First-principles data

According to LDA+U, PtPdMnO6 (P312) (remark: doubtful: it includes the strain energy of another functional's geometry) has a mixing energy relative to MnPd2O6 and MnPt2O6 in the P-31m structure of -4.688 meV per atom.